Computed values

Crystal & Space group & Method & Result \\
\hline
TiAu6Al2 & Fmmm & r²SCAN & real part of the dielectric function at 633 nm 2.7; dielectric loss factor ε″ at 633 nm wavelength 28 \\
BiAcCs2S4 & No. 10 & r²SCAN & Eg (r2SCAN, no SOC) 2.17 eV \\
SnZnSc4O & No. 63 & r²SCAN & absorptive part ε2 of the interband dielectric function averaged from 800 to 2500 nm 32 \\
Ta6NbW & Cmmm & r²SCAN & real part of the dielectric function at 633 nm -1.8; dielectric loss factor ε″ at 633 nm wavelength 10 \\
Ca2(CO3)F2 & Pbcn & r²SCAN & ΔE(VB1–VB2) 0.00 eV \\
WV8Ta3 & No. 156 & r²SCAN & interband part of Im ε(ω) at a photon energy of 0.5 eV 57; interband part of Im ε(ω) at a photon energy of 0.75 eV 49; interband part of Im ε(ω) at a photon energy of 1 eV 47; interband part of Im ε(ω) at a photon energy of 1.25 eV 44; interband part of Im ε(ω) at a photon energy of 1.5 eV 41; interband part of Im ε(ω) at a photon energy of 2 eV 38 \\
Au2NiMg4 & No. 166 & r²SCAN & ρλ figure of merit along the worst transport axis 19.4 ×10⁻¹⁶ Ω m² \\
Cu2MgP4 & No. 70 & r²SCAN & electron effective mass 0.20 mₑ \\